DFT results

According to HSE06, Ge incorporated on the Ga sublattice neighboring a Ga-site vacancy (Ge_Ga–V_Ga) in alpha-gallium nitride (charge +1, spin 3/2, about C1 symmetry, nucleus: Ga with 4 N at 1.93 to 1.94 Å, 1.94 Å from the atom with the most spin) (remark: the ground state is unsure; the isotropic part lacks core polarization) has a ⁶⁹Ga principal hyperfine coupling constant (smallest in magnitude) of -30.7 MHz, a middle principal value of A(⁶⁹Ga) by magnitude of -33.4 MHz and a ⁶⁹Ga principal hyperfine coupling constant (largest in magnitude) of -34.3 MHz.